bare Cu(111) versus methylated amorphous SiO<sub>2</sub> (a model of SiOCH), with 2.8 Si-CH<sub>3</sub> and 1.4 OH per nm², initial uptake of bis(ethylcyclopentadienyl)ruthenium after the inhibitor 1,3-dimethylimidazol-2-ylidene (100 Pa; a layer with a one-molecule gap in each cell wherever it stays), P<sub>prec</sub> = 10 Pa / transition-state theory on rev-vdW-DF2//r2SCAN+rVV10 (no better than guessing on published processes) (remark: this method missed its lab check on sticking probabilities; first steps on ideal surfaces, not a film's selectivity; one patch of a glass that a learned potential made; the limits are for a further step that takes 1 s or no time; the slab may have a lower form; this approach missed its lab check on selectivity; uptake on Cu(111) is rough; uptake on SiOCH may be too high) / lower bound on log10 of the ratio of uptake rates, Cu(111) to SiOCH, at 150 °C 3.1 / orders of magnitude by which uptake on Cu(111) is faster than on SiOCH at 150 °C, upper limit 6.0